Compound	Space group	Case	Functional	Ionization potential [eV]
wolframite-type InNbO₄ (001)	-	outermost layer O, subsurface O and InNb, from the bulk band edges	r2SCAN	7.38
ordered ZnSe₀.₂₅S₀.₇₅ (110)	P-43m, cubic	outermost layer Zn₂SeS, subsurface Zn₂S₂, from the bulk band edges	HSE06	6.67
AuGeP	C2	(100) surface, ending in P over Ge, from the bulk band edges	r2SCAN	5.11
BeZnGe2As4	I-4	(001) surface, ending in half a plane of As over ZnGe, from the bulk band edges	r2SCAN	5.15
Sc7V9O24	P1	(010) surface, ending in O over VO, from the bulk band edges	r2SCAN+U	4.02
ordered Hg₀.₄Cd₀.₄Zn₀.₂Te (1110)	I-4m2, tetragonal	outermost layer Hg₂Cd₂ZnTe₅, subsurface Hg₂Cd₂ZnTe₅, from the bulk band edges	r2SCAN+rVV10	5.20
cubic BaO₃Zr (210)	Pm-3m, cubic	outermost layer BaO, subsurface ZrO₂, from the bulk band edges	r2SCAN	4.54
B₄GaNa₃O₉ (120)	P2₁/m, monoclinic	outermost layer O, subsurface O, Na and B, from the bulk band edges	HSE06	7.82
hexagonal Si₂W (10-11)	P6₂22, hexagonal	outermost layer half a layer of Si, subsurface Si, from the bulk band edges	r2SCAN	4.52
Al₂BaTe₄ (210)	P4/nbm, tetragonal	outermost layer BaTe (out of BaAl₂Te₂), subsurface Te, Al₂Te (out of BaAl₂Te₂) and Te, from the bulk band edges	HSE06	4.71
Cs3B6H12Se4Br	P63mc	(11-20) surface, ending in Cs over 2 H and B2H2Se, from the bulk band edges	r2SCAN	5.05
MnO₆Sr₂Te (121)	I4/m, tetragonal	outermost layer half a layer of Te, subsurface SrO, from the bulk band edges	HSE06	4.20